Calculated properties

r2SCAN meta-GGA run on Ca3Ni2Zn2P4 (P-3m1) finished: spin polarisation of current = -11 %